## monoclinic NaAg<sub>3</sub>Bi<sub>2</sub>Ni<sub>4</sub>V<sub>6</sub>O<sub>24</sub> (C2/c), temperature: 200
r2SCAN+U results
remark: without scattering by spins
lattice thermal conductivity along the most conductive direction at 200 K (BTE, r2SCAN+U): 1.18 W/(m K)
κ<sub>l</sub>,avg (200 K, isotopically pure, BTE, r²SCAN+U): 1.16 W/(m K)
κ<sub>L</sub> along a at 200 K (BTE, r2SCAN+U): 1.13 W/(m K)
b-axis lattice thermal conductivity κ<sub>l</sub> at T = 200 K from Boltzmann transport theory at the r²SCAN+U level: 1.16 W/(m K)
κ<sub>L</sub> along c at 200 K (r2SCAN+U, phonon BTE): 1.17 W/(m K)